{"compound": "W_6 on clean tetragonal W₂N(001) (β-Mo₂N structure)", "system": "unreacted on the surface", "method": "RPBE", "remark": "the same calculation in r2SCAN+rVV10 missed its lab check; a larger cell may hold a lower, longer shape; rests on an intact structure that is metastable against reacting with the surface; the program warned about an electronic state; the surface is metastable, as it has a lower form", "energy of the heaped or upright form less the flat-lying form [eV]": -0.41}
{"compound": "InGaZnO₄ with an amorphous structure", "system": "Zn atom (bonded to 3 O; to 4 O without the defect; 1.90 Å from the defect) at an O vacancy (charge 0; the missing O was bonded to 1 In, 1 Ga and 1 Zn; nearest metals In at 1.8 Å, Zn at 1.9 Å, Ga at 2.3 Å, In at 2.9 Å and In at 3.5 Å)", "method": "LAK on r2SCAN geometries", "remark": "such values missed their lab check; a learned potential made the glass", "⁶⁷Zn NQCC (C_Q) [MHz]": 26.8}
{"compound": "low-cristobalite SiO₂(101) with 4.9 single silanol groups per square nanometre", "system": "reaction O-SiMe2(NMe2)* + H2O2 → O-SiMe2(OOH)* + HNMe2 (co-reactant's ligand exchange; following O-H* + SiMe2(NMe2)2 → O-SiMe2(NMe2)* + HNMe2; the grafted Si is bonded to one O of the surface), 1.63 nm² simulation cell", "method": "RPBE//r2SCAN+rVV10", "remark": "not checked against measurements", "binding energy before reaction (negative if bound) [eV]": -0.27, "energy of the separated products relative to the separated reactants [eV]": -0.57, "reaction energy at the most stable site found, from separated reactants to separated products [eV]": -0.64, "reaction energy to the adsorbed product state, referenced to the separated reactants, before desorption [eV]": -0.96, "energy required to desorb the gaseous product [eV]": 0.40}
{"compound": "cubic Ag", "space_group": "#225", "system": "coherent twin boundary on (111)", "method": "LDA on r2SCAN geometries", "remark": "not checked against measurements", "fault energy per unit area [mJ/m²]": 14.4}
{"compound": "gas-phase dissociation of the weakly bound complex SiH₂(OH₂)⁻ into SiH(OH₂) and H⁻", "method": "ωB97M-V//ωB97X-D3(BJ)", "remark": "not checked against measurements", "dissociation energy at 0 K [eV]": 3.39}
{"compound": "reaction Ti(C6H6)2* → Ti(cyclo[CCHCHCHCHCH])(C6H6)* + H* on Si-terminated TiSi(210) (axes b < c < a)", "method": "harmonic transition-state theory on r2SCAN+rVV10//rev-vdW-DF2", "remark": "the same calculation in rev-vdW-DF2 missed its lab check on barriers", "log10 of the forward rate constant in s⁻¹ at 200 °C": 8.8, "log10 of the forward rate constant in s⁻¹ at 300 °C": 9.3, "log10 of the forward rate constant in s⁻¹ at 400 °C": 9.6, "log₁₀(k_−1/s⁻¹), reverse step, per site with θ = 1 for each reacting adsorbate, T = 300 °C": 5.1, "log10 of the reactive sticking probability at 300 °C": 0.0}
{"compound": "polar orthorhombic (Pca21) Hf0.5Zr0.5O2 with Ce on 6.25% of the cation sites", "system": "clamped to the polar phase's (111) plane at -2% biaxial strain, in its own lowest orientation, one quasi-random Hf15Zr15Ce2O64 cell", "method": "r2SCAN+rVV10", "effective coordination of Ce atoms": 6.7, "mean bond length of cerium atoms [Å]": 2.251, "effective coordination of Hf atoms": 6.8, "mean bond length of hafnium atoms [Å]": 2.121, "effective coordination of Zr atoms": 6.8, "mean bond length of zirconium atoms [Å]": 2.134}
{"compound": "CH₂NH* → CH₂* + NH* on Al/Co-terminated CoAl(110)", "method": "rev-vdW-DF2", "d(C–N) at the transition state for the bond being cleaved [Å]": 1.95, "modulus of the imaginary harmonic frequency of the transition structure on a rigid slab [cm⁻¹]": 549, "q_Bader(ads) at the TS [e]": -1.57, "zero-point energy correction to the forward activation energy [eV]": -0.10}
{"compound": "(101̄4) NiCl₂", "system": "top Ni atom (originally bonded to 5 Cl) carrying 2 PEt3, in-plane supercell area: 1.44 nm2", "method": "r2SCAN+rVV10", "remark": "another spin state is close in energy", "atomic charge of Ni from Bader analysis [e]": 0.57, "sum of the Bader charges of the ligands [e]": 0.72, "outward movement of the Ni atom [Å]": 3.10, "minimum Ni-surface bond length [Å]": 2.18, "residual coordination number of the Ni atom to the surface": 1}
{"compound": "dangling bond on an N atom bonded to two Ga and one Al, near SiO₂/polar-Al₀.₂₅Ga₀.₇₅N interfaces", "system": "SiO₂/Al₀.₂₅Ga₀.₇₅N interface 2, nitrogen-polar (0001̄) orientation of the Al₀.₂₅Ga₀.₇₅N, 1.1 Å into the Al₀.₂₅Ga₀.₇₅N", "method": "TASK", "remark": "one site in one model; shallow levels aren't counted", "stable defect charge at E_F − E_V = 0, with E_V that of Al₀.₂₅Ga₀.₇₅N [e]": 0.00, "equilibrium charge state with E_F at the conduction band edge of Al₀.₂₅Ga₀.₇₅N [e]": -1}
{"compound": "polar orthorhombic (Pca21) ZrO₂ with Ga on 3.12% of the cation sites and Nb on 3.12% of the cation sites", "system": "relaxed lattice parameters and positions (zero stress), one Zr₃₀GaNbO₆₄ SQS, no configurational averaging", "method": "r2SCAN+rVV10", "volume per cation site [Å^3]": 33.75, "mean polar shift of the anions from ideal fluorite positions [Å]": 0.274}
{"compound": "gaseous NiOCl", "system": "name: chlorooxonickel", "method": "ωB97M-V//ωB97X-D3(BJ)", "remark": "the doublet is spin-contaminated, so the true gap may differ much", "ΔE_el(quartet → doublet) [eV]": 0.27}
{"compound": "the gas-phase dissociative ionization e⁻ + GaMe(OiPr) → GaMe + OiPr⁺ (rearranged) + 2 e⁻", "method": "PBE0-D3(BJ)//ωB97X-D3(BJ)", "remark": "not checked against measurements", "minimum energy thermochemically required for the reaction at 0 K [eV]": 7.96}
{"compound": "amorphous Ta2O5 with 4.7 OH per nm²", "system": "H2O adsorbed on a full inhibitor layer of butanethiol (bound by BuSH + OH* → C4H9S* + H2O; 3.1 per nm²), 1.27 nm² cell", "method": "HSE06-D3(BJ)//r2SCAN+rVV10", "remark": "r2SCAN+rVV10 missed its lab check on layers' densities and losses; one patch of a glass that a learned potential made; the slab has a lower form", "molecular adsorption energy (negative if bound) [eV]": -0.78}
{"compound": "wurtzite-structure (B4) CoO(0001) with 5.7 bridging OH per nm², standing in for the native oxide of cobalt", "system": "reaction [C2H3O2]* + MoCl5 → Cl* + [C2H3O2]MoCl4* at a full inhibitor layer of acetic acid (bound by AcOH + OH* → C2H3O2* + H2O; 5.7 per nm²), less one molecule per cell,, 1.40 nm² periodic slab model", "method": "r2SCAN+rVV10", "remark": "not checked against measurements; other bonds change too", "ΔE_r for forming the adsorbed products from the non-interacting reactants [eV]": -1.29}
{"compound": "cubic diamond (C)", "system": "substitutional Be, most stable geometry for each charge state", "method": "DFT-r2SCAN", "ΔV_rel (q = -1, E_F = E_V) [Å^3]": 4.1, "relaxation volume at charge -1, Fermi level at the bottom of the conduction band [Å^3]": 3.3, "strain derivative of the defect formation energy, dE_f/dε, for biaxial tension in the (001) plane, q = -1, E_F at the VBM [meV/%]": -207, "strain sensitivity of the defect formation energy under [110] uniaxial tensile stress, signed minimum over orientations (q = -1, Fermi level at VBM) [meV/%]": -127, "maximum strain derivative of the defect formation energy over orientations, uniaxial tension along [110], charge state -1, Fermi level at the VBM [meV/%]": -77}
{"compound": "Langmuir–Hinshelwood step Zn(C₂H₅)(a) + H(a) → Zn(a) + C₂H₆(a) on the (111) face of Rh", "method": "harmonic transition-state theory on RPBE//rev-vdW-DF2", "remark": "a lower path, on which other bonds change too, may exist", "log10(k_f/s⁻¹) at 200 °C, per site at unit coverages": -1.8, "log10(k_f/s⁻¹) at 300 °C, per site at unit coverages": 0.7, "log10(k_f/s⁻¹) at 400 °C, per site at unit coverages": 2.5, "log₁₀(k_−1/s⁻¹), reverse step, per site with θ = 1 for each reacting adsorbate, T = 300 °C": 1.0}
{"compound": "gas-phase reaction SiCl(CH3)3 + Si(OH)3(Si(OH)3) → Si(CH3)3(Si(OH)3) + SiCl(OH)3", "system": "second reactant: a molecular model of an oxygen vacancy, which is an Si-Si bond; surface modeled: silica", "method": "ωB97M-V//ωB97X-D3(BJ)", "remark": "another of the model's groups binds in the highest saddle, which may lie too low", "quantum tunnelling correction factor at 100 °C from the Eckart model for the highest transition state": 1, "quantum tunnelling correction factor at 200 °C from the Eckart model for the highest transition state": 1, "quantum tunnelling correction factor at 300 °C from the Eckart model for the highest transition state": 1, "quantum tunnelling correction factor at 400 °C from the Eckart model for the highest transition state": 1}
{"compound": "the reaction O2* → 2 O* on Ni/Si-terminated NiSi(010) (axes b < a < c)", "method": "r2SCAN+rVV10//rev-vdW-DF2", "remark": "the same calculation in rev-vdW-DF2 missed its lab check; it probably has a faster way to split; no saddle was found on the path; the top lies below the separated reactants or products", "proposed-path barrier height above the adsorbed initial state [eV]": -0.01, "E_a,app along the proposed path (gas-phase reactant as reference) [eV]": -3.42}
{"compound": "gas-phase dissociation Sc(OMe)⁺ → Sc⁺ + OCH3", "method": "ωB97M-V//ωB97X-D3(BJ)", "remark": "not checked against measurements; unsure, as CCSD(T) disagrees", "dissociation energy at 0 K [eV]": 4.69}
{"compound": "Ge(001)-(2×1), bare except at the reaction site", "system": "reaction BH* → B* + H* (decomposition of an adsorbed fragment; the group's H moves to a surface Ge atom that is bonded to its site) bridging neighbouring atoms of two dimers in one row (Ge and Ge), 2.56 nm² simulation cell", "method": "HSE06-D3(BJ)//r2SCAN+rVV10", "remark": "not checked against measurements; the surface rearranged as it relaxed", "reaction energy to the product, at the best site found [eV]": 0.80}
{"compound": "the reaction TiCpCl2* → TiCpCl* + Cl* on Si-terminated C49-TiSi2(021) (axes a < c < b)", "method": "RPBE//rev-vdW-DF2", "remark": "this method puts whole depositions too far uphill; the surface itself rearranges", "Δ_rE for separately adsorbed species [eV]": -0.10}
{"compound": "3R-MoS₂", "system": "Zn interstitial defect", "method": "r2SCAN+rVV10", "Bader charge on Zn for defect charge state q = +2 [e]": 1.08, "Bader charge on Zn for defect charge state q = +1 [e]": 0.97, "Bader charge on Zn for defect charge state q = 0 [e]": 0.86}
{"compound": "zinc-blende SiC", "system": "B dopant on a C site, 3C polytype, charge 0, spin 1/2, about C1 symmetry, nucleus: Si with 3 C at 1.87 to 1.88 Å and 1 B at 2.02 Å, 2.02 Å from the atom with the most spin", "method": "r2SCAN on HSE06 geometries", "remark": "the isotropic part lacks core polarization", "isotropic hyperfine constant a(²⁹Si) [MHz]": -44.1, "anisotropic part b of the silicon-29 hyperfine interaction (where A∥ = a + 2b) [MHz]": -22.3}
{"compound": "Ga₂O₃ with an amorphous structure", "system": "Ga atom (bonded to 5 O at 1.89 to 1.95 Å), pristine, quenched model 1", "method": "r2SCAN with semicore states", "remark": "such values missed their lab check; a learned potential made the glass", "gallium-71 quadrupolar coupling C_Q [MHz]": 13.6}
{"compound": "single gas-phase pair of neutral K and Rh atoms", "system": "pair energy minus the sum of the isolated-atom energies, lowest state found", "method": "scalar-relativistic r2SCAN", "remark": "not checked against measurements", "V(r = 0.25 Å) [eV]": 9006.3, "V(r = 0.3 Å) [eV]": 5998.0, "V(r = 0.35 Å) [eV]": 4104.5, "V(r = 0.4 Å) [eV]": 2853.2, "V(r = 0.45 Å) [eV]": 2051.0, "V(r = 0.5 Å) [eV]": 1513.5}
{"compound": "reaction Al(CH3)(Cp)* → Al(CH3)* + (Cp)* on Al-terminated Al3Ti(110)", "method": "harmonic transition-state theory on RPBE//rev-vdW-DF2", "log10 of the forward rate constant in s⁻¹ at 200 °C": 10.7, "log10 of the forward rate constant in s⁻¹ at 300 °C": 11.1, "log10 of the forward rate constant in s⁻¹ at 400 °C": 11.3, "log₁₀(k_−1/s⁻¹), reverse step, per site with θ = 1 for each reacting adsorbate, T = 300 °C": 7.7}
{"compound": "ferroelectric LiTaO₃", "space_group": "#161", "system": "Zn dopant on a Li site", "method": "DFT-HSE06", "remark": "a further charge may be stable; this method missed its lab check", "upper limit of the stable charge-state range [e]": 1, "minimum stable charge state [e]": 0.00}
{"compound": "amorphous In-Zn mixed oxide with a molar In-to-Zn ratio of 1:3", "system": "O atom (bonded to 1 In and 2 Zn; to 2 In and 2 Zn without the defect; 2.83 Å from the defect) at an O vacancy (charge +2; the missing O was bonded to 4 Zn; nearest metals Zn at 2.4 Å, Zn at 2.5 Å, Zn at 2.6 Å, Zn at 2.6 Å and Zn at 3.3 Å)", "method": "DFT-r2SCAN", "remark": "such values missed their lab check; a learned potential made the glass; includes a lasting rearrangement of the glass", "¹⁷O quadrupole coupling constant (C_Q) [MHz]": 3.53, "quadrupolar asymmetry": 0.46}
{"compound": "gaseous Co(SiH3)(CO)4", "system": "name: tetracarbonyl(silyl)cobalt", "method": "ωB97X-D3(BJ)", "largest carbon–cobalt–silicon bond angle [deg]": 180}
{"compound": "O₂ molecule at an interstitial site in amorphous InGaZnO with an In:Ga:Zn ratio of 1:3:6", "system": "adjacent to a void, where the charge 0 state is a triplet O₂ molecule with no metal bound to either O", "method": "DD-PBE0", "remark": "a learned potential made the glass; not checked against measurements, and a related check on crystals missed; one site in one model", "(0/2−) CTL below the CBM [eV]": 0.95, "(0/−) CTL below the CBM [eV]": 0.75, "(−/2−) CTL below the CBM [eV]": 1.14}
{"compound": "the reaction CH3C(CH)CHC(CH2)CH2* → CH3C(C)CHC(CH2)CH2* + H* on Ru(10-15)", "method": "RPBE//rev-vdW-DF2", "remark": "not checked against measurements", "Δ_rE for separately adsorbed species [eV]": -0.44}